| Compound | Space group | Case | Functional | Remark | Result |
|---|---|---|---|---|---|
| HRhS₂ | Pmn2₁, #31 | +1.6% (010) biaxial strain, out-of-plane dimension fixed | rev-vdW-DF2 | - | strain-induced change in total energy 4.729 meV per atom; average in-plane normal stress (+ tensile, − compressive) 2.911 GPa |
| HfNi₂Si₂ (hafnium nickel silicide) | I4/mmm, #139 | uniaxial strain ε = +1% along [110] | PET-OMAD-S (machine-learned potential) | - | strain-induced change in total energy 0.579 meV per atom; uniaxial tensile stress (negative in compression) 1.376 GPa |
| Sr₄CrFeO₆ (strontium chromium iron oxide) | C2/m, #12 | uniaxial strain ε = -0.8% along [001] | vdW-DF2 | doubtful | strain-induced change in total energy 2.013 meV per atom; uniaxial tensile stress (negative in compression) -2.390 GPa |
| intermetallic Ag₆Cu | C2/m, #12 | applied [100]–[010] shear of +3.6% | PET-MAD-S 1.6 (machine-learned potential) | - | strain-induced change in total energy 3.119 meV per atom; τ 1.680 GPa |
| CdHgZn₂S₄ (cadmium mercury zinc sulfide) | I4̄2m, #121 | uniaxial strain ε = -2% along [001] | r2SCAN | - | strain-induced change in total energy 1.281 meV per atom; uniaxial tensile stress (negative in compression) -0.828 GPa |
| Mg₆Zn₃HgS₂Te₈ | Cm, #8 | under biaxial strain of -2% in the (100) plane | PET-MAD-S 1.6+D3(BJ) (machine-learned potential) | - | strain-induced change in total energy 5.931 meV per atom; average in-plane normal stress (+ tensile, − compressive) -1.644 GPa |
| L10 iron platinum | - | applied [110]–[001] shear of +4.5% | MEAM (force field) | - | strain-induced change in total energy 9.037 meV per atom; τ 4.841 GPa |
| intermetallic Nb₄W₂Mo₃ | P3̄m1, #164 | under biaxial strain of +0.5% in the (0001) plane | PET-OMat-S (machine-learned potential) | - | strain-induced change in total energy 0.688 meV per atom; average in-plane normal stress (+ tensile, − compressive) 1.309 GPa |
| CoSc₂O (cobalt scandium oxide) | R3̄m, #166 | uniaxial strain ε = -3% along [0001] | PET-OMat-S (machine-learned potential) | - | strain-induced change in total energy 6.237 meV per atom; uniaxial tensile stress (negative in compression) -4.400 GPa |
| Sc₃SiS₂ | Immm, #71 | under biaxial strain of -1% in the (001) plane | PET-OMat-S (machine-learned potential) | - | strain-induced change in total energy 2.155 meV per atom; average in-plane normal stress (+ tensile, − compressive) -1.872 GPa |
| intermetallic Fe₂Co₃ | P3m1, #156 | uniaxial strain ε = -2% along [0001] | EAM (force field) | - | strain-induced change in total energy 3.868 meV per atom; uniaxial tensile stress (negative in compression) -5.530 GPa |
| rock-salt HfN | Fm-3m | +2.4% uniaxial strain along [111], other dimensions held | MACE-MPA-0 (machine-learned potential) | - | strain-induced change in total energy 8.150 meV per atom; uniaxial tensile stress (negative in compression) 8.959 GPa |